Within PBE0-D3(BJ)/SMD//B3LYP-D4, the aqueous reaction HF + SiF2(OH)(CH2SiH3) → SiH3(CH3) + SiF3(OH) (undissociated molecules at 1 mol/L in pure water, no explicit solvent) (remark: checked against only a few measurements; the continuum hydrates HF too weakly) is found to have a free energy of reaction ΔG_r (T = 25 °C) of -102.5 kJ/mol.
the aqueous reaction H2O2 + Si(GeH3)4 → H2O + Si(GeH3)3(OGeH3) (undissociated molecules at 1 mol/L in pure water, no explicit solvent) was studied in r²SCAN-D4/SMD//B3LYP-D4 (remark: checked against only a few measurements), where its free energy of reaction ΔG_r (T = 25 °C) equals -389.2 kJ/mol.
Within PBE0-D3(BJ)/SMD//B3LYP-D4, the H₂O + SiHCl(SiH₃)₂ reaction yielding HCl + SiH(OH)(SiH₃)₂ in water (non-ionized species at 1 mol·L⁻¹ in pure water, solvent not modeled explicitly) (remark: checked against only a few measurements) is found to have a free energy of reaction ΔG_r (T = 25 °C) of 21.3 kJ/mol.
Within r²SCAN-D4/SMD//B3LYP-D4, the aqueous reaction H2O2 + H10OSi5 (SMILES O[SiH]1[SiH2][SiH2][SiH2][SiH2]1) → H2O + H10O2Si5 (SMILES O[SiH]1O[SiH2][SiH2][SiH2][SiH2]1) (non-ionized species at 1 mol·L⁻¹ in pure water, solvent not modeled explicitly) (remark: checked against only a few measurements) is found to have a free energy of reaction ΔG_r (T = 25 °C) of -512.8 kJ/mol.
Within DLPNO-CCSD(T)/CBS//B3LYP-D4 plus ωB97M-V/SMD solvation, the aqueous reaction NH3 + SiH2(SiH3)2 → SiH2(NH2)(SiH3) + SiH4 (undissociated molecules at 1 mol/L in pure water, no explicit solvent) (remark: checked against only a few measurements) is found to have a free energy of reaction ΔG_r (T = 25 °C) of -27.5 kJ/mol.
the H₂O₂ + SiH(SiH₃)₂(OSiH₃) reaction yielding H₂O + SiH(SiH₃)(OSiH₃)₂ in water (non-ionized species at 1 mol·L⁻¹ in pure water, solvent not modeled explicitly) was studied in ωB97M-V/C-PCM//B3LYP-D4 (remark: checked against only a few measurements), where its free energy of reaction ΔG_r (T = 25 °C) equals -530.3 kJ/mol.
Within DLPNO-CCSD(T)/CBS//B3LYP-D4 plus ωB97M-V/SMD solvation, the HF + Ge(SiH₃)₃(OSiH₃) reaction yielding GeF(SiH₃)₂(OSiH₃) + SiH₄ in water (non-ionized species at 1 mol·L⁻¹ in pure water, solvent not modeled explicitly) (remark: checked against only a few measurements; the continuum hydrates HF too weakly) is found to have a free energy of reaction ΔG_r (T = 25 °C) of -43.5 kJ/mol.
the SiHF₂(GeH₃) + H₂O reaction yielding SiF₂(OH)(GeH₃) + H₂ in water (non-ionized species at 1 mol·L⁻¹ in pure water, solvent not modeled explicitly) was studied in r²SCAN-D4/SMD//B3LYP-D4 (remark: checked against only a few measurements), where its free energy of reaction ΔG_r (T = 25 °C) equals -100.0 kJ/mol.
the formation of Ta(O)(OH)₂(ONH₂) and Ta(O)(OH)₃ from NH₂OH and Ta(O)(OH)₂(OTa(O)(OH)₂) in an aqueous medium (non-ionized species at 1 mol·L⁻¹ in pure water, solvent not modeled explicitly) was studied in DLPNO-CCSD(T)/CBS//B3LYP-D4 plus ωB97M-V/SMD solvation (remark: checked against only a few measurements), where its free energy of reaction ΔG_r (T = 25 °C) equals -8.4 kJ/mol.
the HOCl + SiH(SiH₃)₃ reaction yielding HCl + SiH(SiH₃)₂(OSiH₃) in water (non-ionized species at 1 mol·L⁻¹ in pure water, solvent not modeled explicitly) was studied in DLPNO-CCSD(T)/CBS//B3LYP-D4 plus ωB97M-V/SMD solvation (remark: checked against only a few measurements), where its free energy of reaction ΔG_r (T = 25 °C) equals -395.2 kJ/mol.
Within DLPNO-CCSD(T)/CBS//B3LYP-D4 plus ωB97M-V/SMD solvation, the CH₃C(O)OOH + SiF₂(SiH₃)₂ reaction yielding CH₃COOH + SiF₂(SiH₃)(OSiH₃) in water (non-ionized species at 1 mol·L⁻¹ in pure water, solvent not modeled explicitly) (remark: checked against only a few measurements) is found to have a free energy of reaction ΔG_r (T = 25 °C) of -561.4 kJ/mol.
the formation of Ti(OH)₃(NH₂) and Ti(OH)₄ from H₂O and Ti(OH)₃(NHTi(OH)₃) in an aqueous medium (non-ionized species at 1 mol·L⁻¹ in pure water, solvent not modeled explicitly) was studied in ωB97M-V/SMD//B3LYP-D4 (remark: checked against only a few measurements), where its free energy of reaction ΔG_r (T = 25 °C) equals -76.1 kJ/mol and its change in electronic energy on reaction equals -48.1 kJ/mol.
the H₂O + Ge(OH)₂(SiH₃)₂ reaction yielding Ge(OH)₃(SiH₃) + SiH₄ in water (non-ionized species at 1 mol·L⁻¹ in pure water, solvent not modeled explicitly) was studied in ωB97M-V/SMD//B3LYP-D4 (remark: checked against only a few measurements), where its free energy of reaction ΔG_r (T = 25 °C) equals -41.9 kJ/mol and its change in electronic energy on reaction equals -25.1 kJ/mol.
the H₂O + SiH(OH)₂(GeH₃) reaction yielding Si(OH)₃(GeH₃) + H₂ in water (non-ionized species at 1 mol·L⁻¹ in pure water, solvent not modeled explicitly) was studied in ωB97M-V/SMD//B3LYP-D4 (remark: checked against only a few measurements), where its free energy of reaction ΔG_r (T = 25 °C) equals -90.4 kJ/mol and its change in electronic energy on reaction equals -77.1 kJ/mol.
Within DLPNO-CCSD(T)/CBS//B3LYP-D4 plus ωB97M-V/SMD solvation, the aqueous reaction HOOCCOOH + Hf(OH)3(OHf(OH)3) → Hf(OH)3(OC(O)(C(O)(OH))) + Hf(OH)4 (non-ionized species at 1 mol·L⁻¹ in pure water, solvent not modeled explicitly) (remark: checked against only a few measurements) is found to have a free energy of reaction ΔG_r (T = 25 °C) of 4.8 kJ/mol.
Within r²SCAN-D4/SMD//B3LYP-D4, the NH₂OH + Si(OH)₃(OSiF₃) reaction yielding SiF₃(ONH₂) + Si(OH)₄ in water (non-ionized species at 1 mol·L⁻¹ in pure water, solvent not modeled explicitly) (remark: checked against only a few measurements) is found to have a free energy of reaction ΔG_r (T = 25 °C) of 16.4 kJ/mol.
the CH₃C(O)OOH + GeH(OH)(GeH₃)₂ reaction yielding CH₃COOH + Ge(OH)₂(GeH₃)₂ in water (non-ionized species at 1 mol·L⁻¹ in pure water, solvent not modeled explicitly) was studied in LC-ωPBE-D3(BJ)/SMD//B3LYP-D4 (remark: checked against only a few measurements), where its free energy of reaction ΔG_r (T = 25 °C) equals -380.5 kJ/mol.
the CH₃C(O)OOH + GeH₂F(SiH₃) reaction yielding CH₃COOH + GeHF(OH)(SiH₃) in water (non-ionized species at 1 mol·L⁻¹ in pure water, solvent not modeled explicitly) was studied in ωB97M-V/SMD//B3LYP-D4 (remark: checked against only a few measurements), where its free energy of reaction ΔG_r (T = 25 °C) equals -381.0 kJ/mol and its change in electronic energy on reaction equals -387.5 kJ/mol.
Within ωB97M-V/SMD//B3LYP-D4, the CH₃C(O)OOH + SiH(OH)(NH₂)(SiH₃) reaction yielding CH₃COOH + Si(OH)₂(NH₂)(SiH₃) in water (non-ionized species at 1 mol·L⁻¹ in pure water, solvent not modeled explicitly) (remark: checked against only a few measurements) is found to have a free energy of reaction ΔG_r (T = 25 °C) of -447.1 kJ/mol and a change in electronic energy on reaction of -456.3 kJ/mol.
Within ωB97M-V/C-PCM//B3LYP-D4, the transformation of Mo(O)₂(OH)(OMo(O)₂(OH)) into Mo(O)₂(OH)(OC(O)(CH₃)) by aqueous CH₃COOH with release of Mo(O)₂(OH)₂ (non-ionized species at 1 mol·L⁻¹ in pure water, solvent not modeled explicitly) (remark: checked against only a few measurements) is found to have a free energy of reaction ΔG_r (T = 25 °C) of 27.7 kJ/mol.
Within DLPNO-CCSD(T)/CBS//B3LYP-D4 plus ωB97M-V/SMD solvation, the aqueous reaction H3PO4 + Si(OH)4 → H2O + Si(OH)3(OP(O)(OH)2) (undissociated molecules at 1 mol/L in pure water, no explicit solvent) (remark: checked against only a few measurements) is found to have a free energy of reaction ΔG_r (T = 25 °C) of 5.8 kJ/mol.
the HF + Si(OH)₃(OBF₂) reaction yielding BF₃ + Si(OH)₄ in water (non-ionized species at 1 mol·L⁻¹ in pure water, solvent not modeled explicitly) was studied in LC-ωPBE-D3(BJ)/SMD//B3LYP-D4 (remark: ωB97M-V favors borates' fluorination far too much, to judge by measurements; the continuum hydrates HF too weakly), where its free energy of reaction ΔG_r (T = 25 °C) equals -10.8 kJ/mol.
Within PBE0-D3(BJ)/SMD//B3LYP-D4, the Cl₂ + SiF₂(SiH₃)₂ reaction yielding SiF₂Cl(SiH₃) + SiH₃Cl in water (non-ionized species at 1 mol·L⁻¹ in pure water, solvent not modeled explicitly) (remark: checked against only a few measurements) is found to have a free energy of reaction ΔG_r (T = 25 °C) of -370.2 kJ/mol.
the NH₂OH + SiF(NH₂)₂(NHSiH₃) reaction yielding SiF(NH₂)₂(ONH₂) + SiH₃(NH₂) in water (non-ionized species at 1 mol·L⁻¹ in pure water, solvent not modeled explicitly) was studied in ωB97M-V/SMD//B3LYP-D4 (remark: checked against only a few measurements), where its free energy of reaction ΔG_r (T = 25 °C) equals -25.5 kJ/mol and its change in electronic energy on reaction equals -21.8 kJ/mol.